First-principles data

formula  symmetry  method  remark  result
CsCl-type ScPt  -  revTPSS  -  magnetization M 0.0 μB per atom
Hf₆WO₆N₆  R-3, #148  r2SCAN  -  B0 244 GPa
Ta₂V₃Ge  Cmcm, #63  r2SCAN  -  shear modulus G 82 GPa; Young modulus 217 GPa
double perovskite Sr₂CdTeO₆  -  r²SCAN's bands and phonons, by Fröhlich's formula  -  Fröhlich coupling constant α of the more strongly coupled carrier 5.5
LiBeP  P6₃mc, #186  HSE06  -  enthalpy of formation -0.6 eV per atom
(010)-oriented RuBe₃ surface  Pnma, #62  r2SCAN  -  electron work function 4.1 eV
CuAu-ordered GaAlAs₂  -  HSE06  -  min[E_CB2(k) − E_CB1(k)] for k near the CBM (HSE06, up to 5 eV) 0.10 eV
TiTaN₂  P6₃/mmc, #194  r2SCAN  with spin-orbit coupling  formation energy with respect to competing phases 71 meV atom⁻¹